rhombohedral MgZnO₂ (space group R3̄m), neutral vacancy on the O sublattice (next to 6 Mg), supercell of 32 atoms
functional: r2SCAN
mean outward shift of the defect site's first shell of neighbours: 0.016 Å
largest shift of a host atom: 0.017 Å

cubic Ba₂ZrTiO₆ (space group Fm3̄m), neutral Ti-on-Zr antisite, supercell of 40 atoms
functional: PBEsol
mean outward shift of the defect site's first shell of neighbours: -0.075 Å
largest shift of a host atom: 0.155 Å

hexagonal Mg₁₄AlBi (space group P6̄m2), neutral vacancy on the Mg sublattice (next to 1 Al, 1 Bi and 10 Mg), supercell of 32 atoms
functional: PBE
mean outward shift of the defect site's first shell of neighbours: -0.036 Å
largest shift of a host atom: 0.159 Å

WMoO6 (space group Pc), neutral O vacancy (site 1 of 6), 32-atom cell
functional: r2SCAN
mean outward shift of the defect site's first shell of neighbours: 0.060 Å
largest shift of a host atom: 0.351 Å